Simulation summary

formula & space group & functional & remark & bulk modulus K [GPa] \\
\hline
MgCu$_{2}$Zn$_{2}$O$_{5}$ & R3m & SevenNet-l3i5 (machine-learned potential) & - & 116 \\
SrAgO2 & P4/mmm & SevenNet-l3i5 (machine-learned potential) & - & 84 \\
MgWS$_{4}$ & P2/c & PBEsol & - & 67 \\
SrPb$_{2}$SnTe$_{4}$ & P4/mmm & MACE-MPA-0 (machine-learned potential) & - & 38 \\
NaAsS$_{2}$ & C2/c & r²SCAN & - & 27 \\
Be$_{2}$Si$_{2}$N$_{3}$Sb & C2 & PET-OMAD-S (machine-learned potential) & - & 89 \\
CdZn$_{6}$S$_{7}$ & R3m & PET-OMAD-S (machine-learned potential) & - & 73 \\
ordered Ga$_{0.5}$Al$_{0.5}$BAsP & Pm & PBEsol & - & 100 \\
Ac4N2Se3 & C2/m & PBEsol & - & 45 \\
BaYZn & P4/mmm & PBEsol & - & 30 \\
Ge6Se5Te & C2/m & PBEsol & - & 64 \\
Sn$_{2}$SiC$_{3}$ & Imm2 & PBEsol & - & 160 \\
SrMgMnPt$_{2}$ & I$\bar{4}$m2 & PBEsol & not the ground state & 87 \\
Ru2PdPtO8 & Immm, orthorhombic & SevenNet-0 (machine-learned potential) & - & 235 \\
LaYC$_{4}$ & Cmmm & r²SCAN & - & 106 \\
SnSb$_{3}$ & R$\bar{3}$m & PBEsol & - & 43 \\
LiAg2NbSeS3 & Cm & PBEsol & - & 20 \\
InScO3 & P63/mmc & PBEsol & - & 165 \\
Hf$_{3}$TaPd$_{2}$Sb$_{6}$ & Fmm2 & PET-MAD-S 1.6 (machine-learned potential) & - & 109 \\
InAl3AsPSb2 & Cm & PET-MAD-S 1.6 (machine-learned potential) & - & 59 \\
Zr2N2O & I4/mmm & LDA & - & 164 \\
Hf$_{4}$Si$_{2}$AsPTe$_{4}$ & I$\bar{4}$2m & HSE06+D3(BJ) & - & 72 \\
ordered In$_{0.75}$Al$_{0.25}$As$_{0.75}$Sb$_{0.25}$ & R3m & PBEsol & - & 54 \\
CaLa2Te3 & P-3m1 & SevenNet-l3i5 (machine-learned potential) & - & 38 \\